First-principles data

SnHgSe2, sheet by PBEsol+D3(BJ) (remark: doubtful) -> VBM depth below vacuum 4.58 eV
rhombohedral Sc2AsSb [#166] by LDA (VWN) -> density of electronic states g(E) within roughly 0.2 eV on either side of the Fermi level 0.196 states/eV per atom, average band velocity magnitude at E_F 6.371 10⁵ m/s